Ca3N2 (space group R-3c) by DFT-PBEsol => volume 17.7 Å³ per atom